Simulation summary

When Al5Ir2Ta (space group I4/mmm, No. 139) is calculated with DFT (r2SCAN), the volume per atom is 14.8 Å³ per atom. We ran DFT (r2SCAN) on TaTi2C (space group P63/mmc, No. 194) and found that its volume per atom is 14.3 Å³ per atom. When Cu8Ta (space group I4/mmm, No. 139) is calculated with DFT-PBEsol, the mean density of states in a window of roughly ±0.2 eV centred on EF is 0.585 states/eV per atom. We ran DFT-PBEsol on MnPd (space group P4/mmm) (remark: not the ground state; doubtful: the average over energy may be far from the value at the Fermi level itself, and can even change the other way) and found that its mean density of states in a window of roughly ±0.2 eV centred on EF is 0.498 states/eV per atom. We ran DFT (r2SCAN) on Al (space group Fm-3m) (+1.12% shear strain between [001] and [110]) and found that its mean density of states in a window of roughly ±0.2 eV centred on EF is 0.350 states/eV per atom, its mean Fermi velocity ⟨vF⟩ is 15.38 10⁵ m/s, its E(ε) − E(0) is 0.487 meV/atom and its shearing stress (τ) is 0.603 GPa. We ran BEEF-vdW on CdCu2GeSe2Te2 (space group Fmm2, No. 42) (-2.4% uniaxial strain along [100], other dimensions held) and found that its mean density of states in a window of roughly ±0.2 eV centred on EF is 0.066 states/eV per atom, its E(ε) − E(0) is 4.015 meV/atom and its uniaxial stress σ (positive in tension) is -1.922 GPa. When MoIrCo (space group P21/m) is calculated with r2SCAN+rVV10, the volume per atom is 13.1 Å³ per atom. When C20H16 (space group P-1) (at 1.5 GPa) is calculated with HLE16, the calculated smallest direct gap is 3.121 eV.